Calculated properties

RPBE//rev-vdW-DF2 predicts that MoO₂(NH)Br on Mo/N-terminated β-Mo₂N(001) (remark: the same calculation in rev-vdW-DF2 missed its lab check; the program warned about an electronic state) has a formation energy referenced to solid Mo and gas-phase HBr, NH₃, H₂O and H₂ of -3.06 eV.
transition-state theory on optB88-vdW//r2SCAN+rVV10 predicts that tetrakis(tert-butoxo)hafnium adsorbed on a full inhibitor layer of (dimethylamino)trimethylsilane (bound by SiMe3(NMe2) → SiC5H14N* + ½ H2; 1.9 per nm²) on clean Ru(0001) surface (A = 1.57 nm² per cell) (remark: not checked against measurements; with estimated vibrations) has a decadic logarithm of the molecular desorption rate constant in s⁻¹ at 150 °C of 12.7.
r2SCAN on r2SCAN+rVV10 geometries gives a C atom (in C6H20InN3; bonded to 3 H and N; 1.5 Å above the adsorbate-free surface's top heavy atom; one of 5 alike) of reacted In(NMe2)3 (turned into C6H20InN3 (with H2 from the slab, on O)) on silanol-terminated SiO₂ (α-cristobalite, (101) face) with 4.9 single ≡Si–OH sites per nm² (adsorbate coverage of 0.61 per nm²) (remark: other products may be lower) a net Bader charge of the carbon atom in the ground state of 0.33 e, a net Bader charge of the core-ionized carbon atom, core-hole charge included of -0.77 e, an adsorbate's uptake of Bader electrons in response to core ionisation (overstates the charge transfer) of 0.09 and a range (max − min) of C 1s shifts over like atoms in the initial-state approximation of 0.72 eV.
r2SCAN molecular dynamics gives the recoil ejection of SiCl from the surface of initially bare Si(100), with buckled dimers (p(2×2)), then modified (added Cl: 6.8 per nm²) (kick along the outward normal to the group SiCl as a whole, which has 3 Si-Si bonds to the surface and whose Si lies 1.94 Å below the highest atom, 1.18 nm² cell at 0 K, one trajectory after a recoil of 9.526 eV) a normal kinetic energy of SiCl at 120.14 fs of 0.83 eV and a normal kinetic energy of SiCl at 153.33 fs of 0.59 eV.
r2SCAN+rVV10//rev-vdW-DF2 predicts that the reaction SiH* → H* + Si* on Cu(111) (remark: not checked against measurements) has a ΔE_rxn (species adsorbed separately) of 0.19 eV.
ωB97M-V/SMD//B3LYP-D4 with no outer waters gives [Ru(NH₃)₅(H₂O)]²⁺ dissolved in water (S = 0 state in an octahedral environment) a lowest Wiberg bond order from Ru to ammonia of 0.36, a highest Wiberg bond order from Ru to ammonia of 0.42 and a Ru–O(water) Wiberg bond order of 0.23.
PBEsol predicts that wurtzite GaN co-doped with Mg (16.7% of cation sites) and Hf (16.7% of cation sites) (cell and ions relaxed to zero stress, single Ga₃₂Mg₈Hf₈N₄₈ SQS cell) (remark: not checked against measurements) has a thickness coupling coefficient kt² of 8.5 %.
RPBE//r2SCAN+rVV10 gives the reaction F(g) → F(surface) on initially clean NiAl(110) after adsorption of 1.1 F atoms per nm² (surface area of 0.92 nm² per cell) (remark: r2SCAN+rVV10 missed its lab check) an average ΔE of reaction over the coverage range from zero to the present coverage of -4.39 eV.
HSE06 on r2SCAN+rVV10 geometries predicts that layered hexagonal (held flat) GaN with As on 8.33% of the anion sites (supercell of Ga₄₈N₄₄As₄, σij = 0 for all components) (remark: not checked against measurements) has an energy referenced to the wurtzite polymorph of 532.2 meV per formula unit.
ωB97M-V//PBE0-D3(BJ) gives gaseous GeF3 a ground-state spin multiplicity of 2.
rev-vdW-DF2//r2SCAN+rVV10 gives the reaction MoO2Cl2 → MoO2Cl* + Cl* (dissociative adsorption) on clean (001) facet of monoclinic WO₃ (A = 1.08 nm² per surface cell) (remark: r2SCAN+rVV10 missed its lab check on barriers) a surface reaction barrier from the adsorbed reactant, E_act of 0.49 eV, an ETS − E(separated reactants) of -0.46 eV, a backward reaction barrier of 0.11 eV and an overall kinetic barrier (largest cumulative energy climb between any state and a later one) of 0.49 eV.
HSE06-D3(BJ)//r2SCAN+rVV10 gives the reaction Al* + F* + SiCl4(g) → AlCl* + SiFCl3(g) at a top Al atom (originally bonded to 5 F) on amorphous AlF3 (1.39 nm² cell) (remark: not checked against measurements; one site of one small amorphous model) an energy change on ligand uptake of -0.20 eV.
r2SCAN+rVV10 predicts that a bilayer of α-In2Se3 (fourfold side up) on α-In2Se3 (fourfold side down) in AbBcA BcAaB stacking (site letters run upward through the stack, cations lowercase and anions uppercase) (remark: not checked against measurements) has a vertical distance between the nearest atomic planes of adjacent layers of 3.035 Å, an in-plane rigid-layer mode frequency of 13.0 cm-1 and a rigid-layer breathing mode frequency of 20.4 cm-1.
HSE06 predicts that a silicon–oxygen defect pair (Si_Ga–Oᵢ) in indium gallium zinc oxide [P2/m] (cation-ordered supercell, global-minimum configuration found per charge state) (remark: the pair may not be bound; the supercell may bias an open shell's anisotropy; not checked against measurements) has a lowest principal elastic dipole moment at charge +2 and EF = Ev (positive sign: defect expands the lattice) of -0.5 eV, a second-largest principal value of the elastic dipole tensor Pij at q = +2 with the Fermi level at the valence band edge (positive sign for expansion) of 5.8 eV and a largest principal value of the elastic dipole tensor in charge state +2 with the Fermi level at the VBM (positive for lattice expansion) of 21.4 eV.
r²SCAN gives an O vacancy with added NH near the interface of amorphous HfO2 on amorphous InGaZn4O7 (0.6 Å into the amorphous InGaZn4O7 from interface 1) (remark: one site in one model; shallow levels aren't counted; the passivant doesn't stay bonded at the defect; includes a wider rearrangement of the stack) a stable charge state at the VBM of amorphous InGaZn₄O₇ of 4 e and a most stable charge state when EF lies at the CBM of a-InGaZn₄O₇ of 0.00 e.
r2SCAN with HSE06 band edges gives interstitial chromium (Crᵢ) in C-type scandium(III) oxide (remark: a lower state may be missing; less sure for a partly filled d or f shell; the host's gap may be too narrow) a (+/0) donor level above the valence band of 4.66 eV and a donor ionization energy (+/0) of 1.03 eV.